We ran DFT-PBEsol on MnFeNi (space group I4mm) (remark: doubtful) and found that its elastic constant C12 is 42.65 GPa, its elastic constant C13 is 155.5 GPa, its elastic constant C33 is 333.2 GPa, its elastic constant C44 is 175.1 GPa, its largest spin moment on one atom is 1.634 μB and its Poisson's ratio (Hill average) is 0.256.